DFT results

rhombohedral InGaO3 (indium gallium oxide) (space group R32, #155) by LDA → largest normal-mode wavenumber at the simulation cell's Brillouin-zone center 643.3 cm-1
Na3LiF4 (space group Pm-3m) by PBE → largest normal-mode wavenumber at the simulation cell's Brillouin-zone center 327.2 cm-1
cubic Cd4Te3Se (space group P-43m, #215) by PBEsol → largest normal-mode wavenumber at the simulation cell's Brillouin-zone center 165.9 cm-1, E_mix (ref. CdTe and CdSe, both F-43m) 9.787 meV atom⁻¹
cubic Zn4Se3S (space group P-43m, #215) by PBE → largest normal-mode wavenumber at the simulation cell's Brillouin-zone center 268.8 cm-1, E_mix (ref. ZnS and ZnSe, both F-43m) 7.342 meV atom⁻¹
Mg2TiGeO6 (space group R3) by PBEsol → largest normal-mode wavenumber at the simulation cell's Brillouin-zone center 685.2 cm-1, E_mix (ref. MgGeO3 and MgTiO3, both R32) 4.602 meV atom⁻¹
Hf4S4TeSe3, two-dimensional crystal by PBEsol → largest normal-mode wavenumber at the simulation cell's Brillouin-zone center 303.5 cm-1
PtSeS, two-dimensional crystal by PBEsol → largest normal-mode wavenumber at the simulation cell's Brillouin-zone center 334.1 cm-1
Sc3AlN4 (space group Pm-3m) by PBEsol → largest normal-mode wavenumber at the simulation cell's Brillouin-zone center 560.3 cm-1, E_mix (ref. ScN and AlN, both Fm-3m) 125.9 meV atom⁻¹